First-principles data

We ran r2SCAN on the (130) facet of LiCu3ZnSi2S7 [#9] and found that its specific surface energy is 0.5 J/m².
When the (100) facet of Cu6CdAl8ThO24 [#200] is calculated with r2SCAN, the specific surface energy is 1.7 J/m².